Compound  Symmetry  System  Theory  Remark  Defect formation enthalpy ΔHf [eV]
Ti5TaC5  P-1  neutral O interstitial, 33-atom cell, from the pure elements  MACE-MPA-0 (machine-learned potential)  -  -4.7
Au8AgIn2  #71  Ag_{i} (q = 0) defect, 33-atom cell, from the pure elements  r2SCAN meta-GGA  -  0.2
SrCuBiS3  #63  v_{S} (q = 0) defect (6-fold site), 36-atom cell, from the pure elements  MACE-MPA-0 (machine-learned potential)  -  2.4
TlGaF6  #148  v_{Ga} (q = 0) defect, 32-atom cell, from the pure elements  r2SCAN+rVV10  -  14.3
BaCuSi  #198  Cu_{Si} (q = 0) defect, 24-atom cell, from the pure elements  PET-MAD-S 1.6 (machine-learned potential)  -  1.1
Sc3Ni2In4  #174  v_{Ni} (q = 0) defect (9-fold site), 27-atom cell, from the pure elements  SevenNet-l3i5 (machine-learned potential)  -  1.4
K2ZnTe2  #15  v_{Te} (q = 0) defect, 30-atom cell, from the pure elements  optB88-vdW  doubtful: it includes the strain energy of another functional's geometry  2.6
Cs3MnI5  #140  v_{I} (q = 0) defect (next to 6 Cs), 36-atom cell, from the pure elements  r2SCAN meta-GGA  -  3.4
SnSi5  #36  Sn_{i} (q = 0) defect, 36-atom cell, Sn-rich  r2SCAN meta-GGA  -  1.7
Pb8S3SeTe4  #166  Li_{i} (q = 0) defect, 32-atom cell, from the pure elements  DFT-LDA  doubtful: it includes the strain energy of another functional's geometry  -0.8
Ge7Si3C4  #8  v_{Ge} (q = 0) defect (site 3 of 7), 42-atom cell, from the pure elements  DFT-LDA  doubtful: it includes the strain energy of another functional's geometry  2.8
GeO2  #122  He_{i} (q = 0) defect, 24-atom cell, Ge-rich  PET-OMat-S (machine-learned potential)  -  0.3
Ga6P2As3Sb  #25  As_{i} (q = 0) defect, 24-atom cell, from the pure elements  HSE06 hybrid DFT  doubtful: it includes the strain energy of another functional's geometry  3.5
TiAl7  #225  v_{Al} (q = 0) defect (next to 10 Al and 2 Ti), 32-atom cell, Ti-rich  r2SCAN+rVV10  doubtful: it includes the strain energy of another functional's geometry  0.8
Y2TaNbSi2  #115  H_{i} (q = 0) defect, 24-atom cell, from the pure elements  BLYP  doubtful: it includes the strain energy of another functional's geometry  -0.9
PtCu2Al  #123  Pt_{Cu} (q = 0) defect, 32-atom cell, from the pure elements  r2SCAN meta-GGA  -  -0.9